Computed values

Al2LaNa3P4 (space group P2/c) by DFT-HSE06 -> computed E_g (direct) 1.99 eV
NbCu3S4 (space group I222) by DFT-HSE06 -> computed E_g (direct) 2.43 eV
NaIn4Br5 (space group Pmma) by DFT-HSE06 -> computed E_g (direct) 1.68 eV
Fe5LiO8 (space group R-3m) by DFT-HSE06 -> computed E_g (direct) 3.02 eV, crystallographic density D_x 4.78 g/cm³; vs experiment: Li0.5Fe2.5O4 (P4332): density = 4.75 g/cm³ (ordered structure, x-ray)
CoS2O6 (space group R-3) by r²SCAN+U -> computed E_g (direct) 3.72 eV
Cu2BiLaS4 (space group P21) by DFT-HSE06 -> computed E_g (direct) 2.16 eV
LiHB2O4 (space group P1) by r²SCAN0 -> computed E_g (direct) 10.58 eV, crystallographic density D_x 2.78 g/cm³, E_compound − E_competing phases 49 meV per atom
Li2CrTi3O8 (space group P21/c) by r²SCAN+U -> computed E_g (direct) 0.61 eV
ReCaO3 (space group Cmcm) by DFT-r2SCAN -> computed E_g (direct) 1.06 eV
ScC2O4Br3 (space group C2/m) by r²SCAN+rVV10 -> computed E_g (direct) 3.29 eV
Cu4Na2S3 (space group C2/m) by DFT-HSE06 -> computed E_g (direct) 0.78 eV
Li4AgI5 (space group I4/m) by HSEsol -> computed E_g (direct) 3.92 eV, crystallographic density D_x 4.86 g/cm³, E_compound − E_competing phases 19 meV per atom
SnGa2ZnAs4 (space group I-42m) by DFT-HSE06 -> computed E_g (direct) 0.96 eV
K2TeO3 (space group Cm) by DFT-HSE06 -> computed E_g (direct) 4.93 eV, crystallographic density D_x 3.38 g/cm³, E_compound − E_competing phases 37 meV per atom
RbH2SI (space group Pmma) by DFT-HSE06 -> computed E_g (direct) 4.83 eV
Ca2YOsO6 (space group P21/c) by DFT-r2SCAN -> computed E_g (direct) 1.38 eV